1. alpha-Al2O3 (R-3c), P on O's site, charge -1, C2 symmetry: HSE06 at r²SCAN's lattice interatomic distance d_P–Al from the defect P, averaged over 4 adjacent Al atoms 2.122 angstrom
2. gas-phase reaction Al(Me-amd)I2 → Al(CH3NC(CH3)NCH2)I2 + H, Me-amd: N,N'-dimethylacetamidinate: CCSD(T)//PBE0-D3(BJ) (remark: not checked against measurements) ΔH_rxn at 298 K 375.5 kJ/mol
3. tetragonal rutile tin dioxide, C replacing O, charge +2, C1 symmetry, local vibrational mode: the 3rd highest of 3, mainly a stretch of Sn-C: r2SCAN (remark: may lie within the host's longitudinal optical band) normalized kinetic energy distribution (KED) weight in the mode for a neighboring O atom 1.27 Å away from the defect's C 0.37, normalized kinetic energy distribution (KED) weight in the mode for a neighboring O atom 1.31 Å away from the defect's C 0.34, fraction of the mode's kinetic energy localized on the defect's C atom 0.21, angle of the mode eigenvector to the crystallographic c axis at the defect's carbon atom 59 deg
4. gaseous MoO(OH)2, name: dihydroxooxomolybdenum: binary-encounter-Bethe (BEB) theory on Hartree-Fock orbitals with an ωB97M-V threshold (remark: not checked against measurements; Hartree-Fock's electronic state may differ from DFT's; a ground state's spin is unsure) maximum of the total ionization cross section σ_ion(E) for electron collisions 8.96 Å², energy of the electron-impact ionisation cross-section maximum 94 eV
5. isolated system of one neutral chlorine atom and one neutral bromine atom, lowest potential curve found, separated-atom asymptote set to zero: scalar-relativistic PBE0 (remark: not checked against measurements) interatomic potential at 1.8 Å -0.666 eV, interatomic potential at 2 Å -2.226 eV
6. a-SiO2 (1 OH per 6 Si, Si36O75H6 supercell), reaction Si-O + HCl → Si-Cl + H-O of one molecule with one Si-O bond, averaged over 3 representative bonds: r²SCAN+rVV10 (remark: barely checked against measurements; the glass is a bond-switching model; probably about 0.2 eV too low, to judge by coupled cluster on molecules; at some sites the attacked bond doesn't fully break; at some sites it includes a lasting rearrangement of the glass) transition-state energy relative to the gas-phase molecule and pristine glass 1.61 eV
7. the transition state of the gas-phase ligand exchange SiH2Cl2 + AlH3 → SiH3Cl + AlH2Cl, singlet path: ωB97X-D3(BJ) magnitude of the imaginary vibrational frequency 265 cm⁻¹, bond length d_Si–Al of the additional bond between the two reacting species 2.89 angstrom, MBO of the extra Si–Al bond between the two reactants 0.20, Hirshfeld group charge Q of the atoms originating from the first reactant 0.00 e
8. isolated system of one neutral iron atom and one neutral copper atom, lowest potential curve found, separated-atom asymptote set to zero: scalar-relativistic LDA (remark: not checked against measurements) interatomic potential at 1.2 Å 26.30 eV, interatomic potential at 1.3 Å 15.74 eV, interatomic potential at 1.4 Å 8.920 eV, interatomic potential at 1.5 Å 4.501 eV, interatomic potential at 1.6 Å 1.721 eV, interatomic potential at 1.8 Å -1.132 eV
9. hydroxylated ZrO2(-111) in the monoclinic phase, with 4.5 bridging OH/nm², reaction OH* + aniline → NHPh* + H2O, 1.33 nm² slab cell, gas phase at 10 Pa: transition-state theory on optB88-vdW//r²SCAN+rVV10 (remark: r2SCAN+rVV10 missed its lab check on sticking probabilities; includes a rearrangement of the surface) log10(net TOF / s⁻¹) at 150 °C, without competing reactions -1.6, log10(net TOF / s⁻¹) at 250 °C, without competing reactions 1.8, log10(net TOF / s⁻¹) at 350 °C, without competing reactions 3.1, log10(net TOF / s⁻¹) at 450 °C, without competing reactions 3.1
10. diamond cubic Si (Fd-3m), Ir on Si's site, neutral, 1 unpaired electron, 1e20 defects/cm³: PBEsol (partly with r²SCAN force constants) + T-matrix and Boltzmann transport (remark: the same calculation in r2SCAN missed its lab check; leaves out scattering by the defect's spin or reorientation; rough, as its electronic state depends on the k-points) phonon thermal conductivity at 300 K with mean free paths limited to 20 nm by boundary scattering 10.7 W/m·K, phonon thermal conductivity at 300 K with mean free paths limited to 100 nm by boundary scattering 18.0 W/m·K, phonon thermal conductivity at 300 K with mean free paths limited to 1000 nm by boundary scattering 24.1 W/m·K
11. the gas-phase dissociative ionization e⁻ + CH2FCN → CH2CN⁺ + F + 2 e⁻, parent molecule: fluoroacetonitrile: CCSD(T)//ωB97X-D3(BJ) thermochemical onset at 0 K 14.44 eV
12. gas-phase reaction Sc(MeCp)3 + H2O → Sc(MeCp)2(OH) + MeCpH: transition-state theory on ωB97M(2)//PBE0-D3(BJ) (remark: not checked against measurements; the reactants first form a complex; the barrier from the reactants' complex may be much higher) lg(k′/s⁻¹) at 200 °C and 100 Pa coreactant partial pressure, pseudo-first-order 3.9, lg(k′/s⁻¹) at 300 °C and 100 Pa coreactant partial pressure, pseudo-first-order 3.6, lg(k′/s⁻¹) at 400 °C and 100 Pa coreactant partial pressure, pseudo-first-order 3.5
13. isolated system of one neutral ruthenium atom and one neutral barium atom, lowest state found, impact parameter b = 0, vs. Ecm: scalar-relativistic CCSD(T) (remark: not checked against measurements) turning-point distance for a collision energy of 1 eV 1.847 angstrom, turning-point distance for a collision energy of 3 eV 1.776 angstrom, turning-point distance for a collision energy of 10 eV 1.636 angstrom, turning-point distance for a collision energy of 30 eV 1.451 angstrom, turning-point distance for a collision energy of 100 eV 1.209 angstrom, turning-point distance for a collision energy of 300 eV 0.976 angstrom
14. bare Rh(111), C atom (bonded to 3 H, and to Rh of the surface) of intact adsorbed AlMe2Cl, coverage 1.01 per nm²: r²SCAN on r²SCAN+rVV10 geometries (remark: partly dissociated, with a bond stretched by over 18%; at best metastable, as a reacted form is lower) net Bader charge of the carbon atom in the ground state -0.34 e, Bader charge of C with the core hole (hole charge included) -1.19 e, increase in the adsorbate's Bader electron population with the core hole (an overestimate of the charge transfer) 0.69
15. clean Mo(110), bis(ethylcyclopentadienyl)ruthenium adsorbed on a full inhibitor layer of pyridine (bound by pyridine → C5H4N* + ½ H2; 4.6 per nm²), slab cell with a surface area of 1.54 nm²: rev-vdW-DF2//r²SCAN+rVV10 (remark: not checked against measurements) ΔE_ads for the molecularly adsorbed state (negative = stable) -0.66 eV
16. monoclinic (P21/c) Hf0.5Zr0.5O2, clamped to the polar phase's (111) plane at +3% biaxial strain, in its own lowest orientation, one quasi-random Hf16Zr16O64 cell: r²SCAN+rVV10 effective coordination number around Hf 6.7, mean Hf bond length 2.132 angstrom, effective coordination number around Zr 6.7, mean Zr bond length 2.143 angstrom, effective coordination number around O 3.4, mean O bond length 2.135 angstrom
17. gas-phase reaction BMe3 → BMe2 + Me: ωB97M(2)//PBE0-D3(BJ) (remark: not checked against measurements) reaction enthalpy for bond cleavage at 298 K 437.4 kJ/mol
18. isolated system of one neutral germanium atom and one neutral krypton atom, lowest state found, impact parameter b = 0, vs. Ecm: scalar-relativistic r²SCAN (remark: not checked against measurements) turning-point distance for a collision energy of 1 eV 2.228 angstrom, turning-point distance for a collision energy of 3 eV 1.978 angstrom, turning-point distance for a collision energy of 10 eV 1.674 angstrom, turning-point distance for a collision energy of 30 eV 1.390 angstrom, turning-point distance for a collision energy of 100 eV 1.080 angstrom, turning-point distance for a collision energy of 300 eV 0.826 angstrom
19. Ba-doped polar orthorhombic ZrO2 (Pca2₁) with Ba on 3.12% of cation sites and charge-compensating vacancies on 1.56% of O sites, (001)-oriented film at -1% epitaxial strain, biaxial, one Zr31BaO63 special quasirandom structure, uniform switching through the Pbcm phase, oxygen ions passing through the cation planes: r²SCAN+rVV10 anion switching displacement relative to the cations (mean) 0.663 angstrom, average effective charge carried by an anion during switching -2.00 e
20. amorphous In-Ga-Zn-O (In:Ga:Zn = 3:1:1), Zn atom (bonded to 4 O; 3.60 Å from the defect) at an O vacancy holding one H (charge +1; as H on metal; the missing O was bonded to 3 In and 1 Ga; nearest metals Ga at 1.7 Å, In at 2.3 Å, In at 2.6 Å, In at 2.7 Å and In at 3.3 Å): LAK on r²SCAN geometries (remark: such values missed their lab check; a learned potential made the glass) ⁶⁷Zn quadrupolar coupling constant C_Q 33.1 MHz
21. hexagonal La2O3 (P-3m1), N on O's site next to interstitial H, in its lowest form at each charge: HSE06 (remark: the pair may not be bound; not checked against measurements) defect level E(0/-2) − Ev, hydrostatic strain with ΔV/V₀ = -1.5% 4.115 eV, defect level E(0/-2) − Ev, hydrostatic strain with ΔV/V₀ = +1.5% 4.091 eV, Fermi level above EV at which the stable charge state changes between 0 and -2, with -2% biaxial strain in the (001) plane 4.111 eV, Fermi level above EV at which the stable charge state changes between 0 and -2, with +2% biaxial strain in the (001) plane 3.989 eV, Fermi level above EV at which the stable charge state changes between 0 and -2, at -1% strain under uniaxial stress along [100] 4.075 eV, Fermi level above EV at which the stable charge state changes between 0 and -2, at +1% strain under uniaxial stress along [100] 4.086 eV
22. the gas-phase ligand exchange PtCl2(CO)2 + AlH3 → PtHCl(CO)2 + AlH2Cl: ωB97M-V//ωB97X-D3(BJ) (remark: not checked against measurements) heat of reaction ΔH at 298 K -144.9 kJ/mol, reaction Gibbs free energy (T = 100 °C, p = 1 bar) -155.3 kJ/mol, reaction Gibbs free energy (T = 200 °C, p = 1 bar) -158.1 kJ/mol, reaction Gibbs free energy (T = 300 °C, p = 1 bar) -160.9 kJ/mol, reaction Gibbs free energy (T = 400 °C, p = 1 bar) -163.7 kJ/mol
23. addition channel of the gas-phase WOF4 + HCl reaction leading to W(OH)ClF4: transition-state theory with Eckart tunneling on r²SCAN-D4//ωB97X-D3(BJ) (remark: not checked against measurements; may be far slower at low pressure) log10 of the high-pressure-limit rate constant (cm³ molecule⁻¹ s⁻¹) at 100 °C -21.5, log10 of the high-pressure-limit rate constant (cm³ molecule⁻¹ s⁻¹) at 200 °C -19.8, log10 of the high-pressure-limit rate constant (cm³ molecule⁻¹ s⁻¹) at 300 °C -18.6, log10 of the high-pressure-limit rate constant (cm³ molecule⁻¹ s⁻¹) at 400 °C -17.7
24. loss of one H atom from adsorbed 2,4-pentanedionate to give CH3C(O)CHC(CH2)O(a) and H(a) on Ru(10-11), acac: acetylacetonate: rev-vdW-DF2 C-H separation at the saddle point for the dissociating bond 1.50 angstrom, ν_imag of the transition state (magnitude, slab frozen) 857 cm⁻¹, net Bader charge on the adsorbate in the activated complex -1.11 e, ZPE correction to the forward barrier -0.10 eV